According to r²SCAN+rVV10, layered hexagonal phase of AlN containing strontium at 4.17% and titanium at 4.17% of the cation sites, constrained to stay flat (stress-free, Al₄₄Sr₂Ti₂N₄₈ SQS supercell, one configuration) has an effective coordination number around Al of 4.5, an average bond distance of Al to its bonded neighbors of 1.952 angstrom, an effective coordination number around Sr of 5.0, an average bond distance of Sr to its bonded neighbors of 2.292 angstrom, an effective coordination number around Ti of 4.7 and an average bond distance of Ti to its bonded neighbors of 1.996 angstrom.
According to r²SCAN+rVV10, zincblende AlN with 8.33% Fe cation substitution (stress-free, Al₄₄Fe₄N₄₈ SQS supercell, one configuration) has an effective coordination number around Al of 4.0, an average bond distance of Al to its bonded neighbors of 1.891 angstrom, an effective coordination number around Fe of 4.0, an average bond distance of Fe to its bonded neighbors of 1.959 angstrom, an effective coordination number around N of 4.0 and an average bond distance of N to its bonded neighbors of 1.895 angstrom.
At the r²SCAN+rVV10 level, layered hexagonal phase of AlN containing indium at 8.33% and gadolinium at 8.33% of the cation sites, constrained to stay flat (stress-free, Al₄₀In₄Gd₄N₄₈ SQS supercell, one configuration) shows an effective coordination number around Al of 4.3, an average bond distance of Al to its bonded neighbors of 1.954 angstrom, an effective coordination number around In of 4.8, an average bond distance of In to its bonded neighbors of 2.155 angstrom, an effective coordination number around Gd of 4.8 and an average bond distance of Gd to its bonded neighbors of 2.239 angstrom.
At the r²SCAN+rVV10 level, layered hexagonal (held flat) Al0.75Sc0.25N with O on 6.25% of the anion sites and compensating vacancies on 2.08% of the cation sites (clamped to the wurtzite phase's (0001) plane at -1% biaxial strain, one quasi-random Al35Sc12N45O3 cell) shows an effective coordination number around Al of 3.3, an average bond distance of Al to its bonded neighbors of 1.818 angstrom, an effective coordination number around Sc of 4.3, an average bond distance of Sc to its bonded neighbors of 2.019 angstrom, an effective coordination number around N of 3.4 and an average bond distance of N to its bonded neighbors of 1.857 angstrom.